- NiCu2Al (I-4m2), (100) surface, 3.6 Å film: r2SCAN+rVV10 DOS within ~0.2 eV of E_F 0.534 states/eV per atom
- Hf4InSn (P4/mcc, tetragonal): SevenNet-0 (machine-learned potential) frequency of the lowest Γ-point optical mode (negative values denote imaginary frequencies) -29.64 cm-1
- MoReS3Se (P2/m), sheet, 3 layers: rVV10 energy of cleavage 0.53 J/m^2
- Ni8ZnSi2 (001) (Immm, orthorhombic), 5.3 Å film: HSE06 total magnetic moment per atom 0.32 μB per atom
- La6BiAs3Te2 (P-1, triclinic), Lu_La (next to 3 As, 2 Bi and 1 Te), 1 in 18: PET-OMat-S (machine-learned potential) substitutional energy 0.66 eV
- LiRaFeF6 (P312), (11-20) surface, 10.6 Å film: PBEsol CBM depth below vacuum 5.50 eV
- Pd4Ni2Ge2Si (Amm2, orthorhombic), V_Si⁰, 36-atom cell, from the pure elements: HSE06 (remark: doubtful: it includes the strain energy of another functional's geometry) defect formation energy 3.75 eV
- CoPt4Ni4 (I4/mmm, tetragonal), Ag_Ni, 1 in 12: PET-OMat-S (machine-learned potential) substitutional energy 0.72 eV
- CdZn2Se3 (P21/m, monoclinic), atomically thin sheet, 2 layers: r2SCAN+D4 theoretical smallest valence-to-conduction band gap at the same k-point 2.137 eV
- Mg2ZnSb2 (P3m1, trigonal), Cd_Zn, 1 in 9: PBEsol+D3(BJ) (remark: doubtful: it includes the strain energy of another functional's geometry) substitutional energy -0.08 eV
- BaYZn2Ge2 (P-3m1, trigonal): PBEsol bulk modulus 63 GPa
- Zr4RhCu3 (R-3m), neutral Zr vacancy (14-fold site), 32-atom cell, from the pure elements: HSE06 (remark: doubtful: it includes the strain energy of another functional's geometry) defect formation energy 1.91 eV
- MgCd7Si4 (P-43m, cubic): PBEsol DOS within ~0.4 eV of E_F 0.218 states/eV per atom, ΔE_mix vs. Fm-3m Mg2Si and Fm-3m Cd2Si -6.834 meV atom⁻¹
- Hf2Ni3CuAl2 (P3m1, trigonal), Fe_Ni (next to 3 Al, 1 Cu, 4 Hf and 3 Ni), 16.7% Fe: HISS DOS within ~0.4 eV of E_F 0.271 states/eV per atom
- In5AlAs2P4 (P1): PET-OMAD-S (machine-learned potential) G_Hill 29.26 GPa, polycrystalline Young's modulus (Hill) 76.01 GPa, maximum phonon frequency at Γ (simulation cell) 397.6 cm-1, ΔE_mix vs. R3 In5AlAs6 and R3 In5AlP6 1.767 meV atom⁻¹, Voigt-Reuss-Hill Poisson ratio ν_VRH 0.299, H_V (empirical estimate) 4.419 GPa
- Hf2PtAu (100) (P21/m, monoclinic), 10.2 Å film: r2SCAN+SOC theoretical bandgap energy 0.00 eV